{"formula": "the reaction HCOOH* → COOH* + H* on Ru(10-15)", "xc": "r²SCAN+rVV10//rev-vdW-DF2", "remark": "not checked against measurements", "reaction energy at infinite separation of the adsorbed species [eV]": -0.54}